Relaxed structures from a DFT study of the aqueous cleavage of the Si-N bond of SiF3-NHSiH3 (a cluster model of silicon nitride) by F⁻; 4 further explicit waters

They can include metastable forms and fragments. Learned potentials proposed many of the starting structures.

The reactants' complex (4 F, 12 H, 1 N, 4 O and 2 Si atoms, charge -1, singlet), relaxed in B3LYP-D4 in a continuum of water:
23
pbc="F F F"
F 1.011 2.575 0.283
Si 1.08 1.369 1.328
F -0.216 1.583 2.234
F 2.333 1.69 2.26
N 1.189 -0.142 0.655
Si 2.482 -1.309 0.631
F -1.034 -0.901 -0.751
O -2.774 0.156 0.889
O -0.739 1.18 -2.312
O -2.433 2.579 -0.534
O -0.259 -3.389 -1.028
H 0.334 -0.442 0.131
H 2.135 -2.508 1.432
H 2.745 -1.735 -0.764
H 3.69 -0.67 1.2
H -2.116 -0.299 0.296
H -2.321 0.24 1.742
H -0.818 0.357 -1.759
H 0.186 1.453 -2.218
H -2.623 1.801 0.035
H -1.822 2.211 -1.208
H -0.555 -2.445 -0.946
H 0.524 -3.353 -1.595

The products' complex (4 F, 12 H, 1 N, 4 O and 2 Si atoms, charge -1, singlet), relaxed in B3LYP-D4 in a continuum of water:
23
pbc="F F F"
F -0.211 -0.888 -2.484
Si 1.115 -0.018 -1.893
F 0.167 1.335 -1.842
F 2.427 0.931 -1.379
N -1.628 -1.039 0.443
Si -2.897 -1.259 -0.725
F 1.907 -0.31 -3.301
O 1.22 -1.037 -0.601
O -1.025 1.674 0.8
O 1.074 1.523 2.539
O 2.743 -0.409 1.57
H -0.668 -1.217 0.124
H -2.776 -2.492 -1.548
H -4.169 -1.332 0.039
H -2.956 -0.095 -1.64
H -1.769 -1.509 1.339
H 1.853 -0.789 0.119
H -1.317 0.722 0.737
H 2.19 0.328 1.939
H 0.319 1.618 1.9
H 1.472 2.405 2.591
H -0.664 1.856 -0.084
H 3.595 0 1.356

An intermediate (4 F, 12 H, 1 N, 4 O and 2 Si atoms, charge -1, singlet), relaxed in B3LYP-D4 in a continuum of water:
23
pbc="F F F"
F 0.7 -2.968 -0.629
Si -0.743 -2.062 -0.577
F -0.789 -2.274 1.061
F -1.519 -3.261 -1.383
N 0.029 -0.736 -1.337
Si 1.685 -0.61 -1.822
F -2.231 -1.208 -0.471
O -0.521 0.114 2.635
O -0.082 2.578 -0.353
O 1.616 1.377 1.453
O -2.248 1.273 0.798
H -0.536 0.099 -1.481
H 2.634 -0.703 -0.68
H 1.856 0.727 -2.445
H 2.081 -1.637 -2.819
H -1.197 0.568 2.074
H 0.913 0.856 1.919
H -0.052 3.533 -0.192
H -0.537 -0.801 2.304
H 0.602 2.193 0.249
H 2.214 0.714 1.074
H -1.542 1.783 0.333
H -2.333 0.445 0.286

An intermediate (4 F, 12 H, 1 N, 4 O and 2 Si atoms, charge -1, singlet), relaxed in B3LYP-D4 in a continuum of water:
23
pbc="F F F"
F -0.084 -2.742 2.042
Si -0.269 -1.688 0.731
F -1.952 -1.998 0.646
F 1.4 -1.314 0.719
N -0.455 -0.546 -0.886
Si -2.118 -0.163 -1.439
F 0.013 -2.968 -0.362
O -0.548 -0.291 1.736
O 2.97 0.116 -1.062
O 0.727 2.021 1.937
O 0.994 2.089 -0.753
H 0.053 0.344 -0.746
H -2.861 0.465 -0.331
H -2.76 -1.391 -1.941
H -1.99 0.81 -2.552
H 0.274 1.129 1.905
H -1.457 -0.239 2.06
H 2.386 0.902 -1.088
H 2.495 -0.479 -0.45
H 0.925 2.2 0.231
H 1.568 1.865 2.392
H 0.055 -1.016 -1.643
H 0.633 2.896 -1.146

An intermediate (4 F, 12 H, 1 N, 4 O and 2 Si atoms, charge -1, singlet), relaxed in B3LYP-D4 in a continuum of water:
23
pbc="F F F"
F -1.111 1.095 0.072
Si -0.937 -0.625 0.104
F -2.579 -0.84 -0.26
F -1.286 -0.602 1.766
N -0.372 -0.602 -1.623
Si -0.209 -2.042 -2.564
F -0.649 -2.302 0.193
O 1.263 1.094 2.899
O 0.887 -0.367 0.708
O 2.143 0.538 -1.501
O -0.767 2.766 2.16
H -0.827 0.149 -2.146
H -1.388 -2.952 -2.568
H 0.02 -1.638 -3.98
H 0.968 -2.837 -2.131
H 1.05 0.612 3.713
H 1.49 0.038 0.034
H -1.553 2.768 2.726
H -0.994 2.174 1.407
H 0.527 1.747 2.782
H 2.077 1.499 -1.618
H 1.008 0.146 1.562
H 1.236 0.181 -1.735

An intermediate (4 F, 12 H, 1 N, 4 O and 2 Si atoms, charge -1, singlet), relaxed in B3LYP-D4 in a continuum of water:
23
pbc="F F F"
F -0.703 0.379 3.296
Si 0.125 0.008 1.881
F 1.564 -0.253 2.717
F 0.485 1.637 1.602
N 1.086 -0.42 0.234
Si 2.342 0.73 -0.337
F -0.319 -1.616 1.977
O -1.429 0.288 0.913
O -0.565 -0.625 -1.993
O -2.365 -1.669 -0.535
O -1.345 1.688 -1.275
H 1.517 -1.338 0.393
H 1.672 1.899 -0.937
H 3.125 0.022 -1.378
H 3.234 1.112 0.773
H -1.383 0.964 0.156
H -1.837 -0.538 0.489
H -0.276 -0.903 -2.872
H -0.614 2.321 -1.328
H -1.657 -1.373 -1.225
H -2.102 -2.556 -0.249
H 0.442 -0.575 -0.594
H -0.997 0.82 -1.709
